Simulation summary

crystal, system, method, remark, "ΔE, separated reactants → adsorbed products [eV]"
Cu₂O(100) slab with 5.6 bridge-bonded OH per nm² (native Cu oxide model), "reaction Ru(dmpd)2 → C14H21Ru* + H* (by C-H scission; Ru(dmpd)2 = bis(2,4-dimethylpentadienyl)ruthenium), cell footprint 1.43 nm²", optB88-vdW//r2SCAN+rVV10, not checked against measurements, 0.31